We ran DFT-r2SCAN on Zr3ZnS [Cmcm] and found that its ρ × λ (worst axis) is 25.6 ×10⁻¹⁶ Ω m².